Task: estimate the r2SCAN+SOC result for a Pb dopant on a Si site (Pb(Si)) in LaRh6Si3Sb (No. 187) (1 of 9 replaced).
Answer: DOS near EF (about ±0.4 eV) 0.409 states/eV per atom

Q: What does HSE06+D3(BJ) give for an As dopant on a S site (As(S)) (next to 1 Mo and 2 Re) in NbMo2ReS8 (No. 25) (1 of 16 replaced)?
A: The DOS near EF (about ±0.4 eV) is 0.146 states/eV per atom.

Q: What does DFT (r2SCAN) give for a Ge dopant on an As site (Ge(As)) in ordered InP0.5As0.5 (No. 123) (1 of 8 replaced)?
A: The DOS near EF (about ±0.4 eV) is 0.479 states/eV per atom.

Task: estimate the BEEF-vdW result for Cr3W3B8 (P-1).
Answer: DOS near EF (about ±0.4 eV) 0.531 states/eV per atom, spin polarization around the Fermi energy 1.63 % and maximum local spin moment 0.579 Bohr magnetons

Task: estimate the hybrid DFT (HSE06) result for Ni5Al3 (No. 65).
Answer: DOS near EF (about ±0.4 eV) 0.303 states/eV per atom

Q: What does GFN1-xTB (tight binding) give for Ge3Si8C (Cm)?
A: The DOS near EF (about ±0.4 eV) is 0.114 states/eV per atom.

Q: What does TM give for Ti5Hf2C2N5 (No. 12)?
A: The DOS near EF (about ±0.4 eV) is 0.330 states/eV per atom.

Task: estimate the vdW-DF2 result for a Ti dopant on a Hf site (Ti(Hf)) in Hf2Ge (No. 140) (1 of 16 replaced).
Answer: DOS near EF (about ±0.4 eV) 0.470 states/eV per atom

Q: What does MS-PBEl give for a B dopant on a N site (B(N)) (next to 1 Mo and 5 Ta) in Ta3MoN4 (No. 10) (1 of 16 replaced)?
A: The DOS near EF (about ±0.4 eV) is 0.309 states/eV per atom.

Q: What does optB88-vdW give for TaSiTe (P4/nmm)?
A: The DOS near EF (about ±0.4 eV) is 0.437 states/eV per atom.

Task: estimate the SOGGA result for a neutral Cu vacancy (next to 3 Bi, 2 Cu and 3 Sn) in Au2Cu4Sn5Bi (P3m1) (36-atom cell).
Answer: DOS near EF (about ±0.4 eV) 0.367 states/eV per atom

Task: estimate the DFT (r2SCAN) result for a Ge dopant on a C site (Ge(C)) (site 2 of 2) in Hf4Ti2Al3C3 (No. 15) (1 of 6 replaced).
Answer: DOS near EF (about ±0.4 eV) 0.395 states/eV per atom

Q: What does rSCAN give for Zr substituting for La in LaRuFeSi2 (I-4m2) (1 in 5)?
A: The DOS near EF (about ±0.4 eV) is 0.629 states/eV per atom.

Task: estimate the BEEF-vdW result for a Bi dopant on a Sn site (Bi(Sn)) in Au3In3Sn (No. 148) (1 of 4 replaced).
Answer: DOS near EF (about ±0.4 eV) 0.395 states/eV per atom

Task: estimate the DFT (PBEsol) result for CaMg2Cu2 (No. 2).
Answer: DOS near EF (about ±0.4 eV) 0.479 states/eV per atom, G_Hill 21.72 GPa, E_VRH 56.48 GPa, ν_VRH 0.300, polycrystalline longitudinal sound velocity 4.702 km/s and isotropic aggregate VS 2.513 km/s

Q: What does DFT (PBEsol) give for neutral P on the Al site (P(Al)) in Ti6Al2P (No. 189) (54-atom host supercell)?
A: The DOS near EF (about ±0.4 eV) is 0.923 states/eV per atom.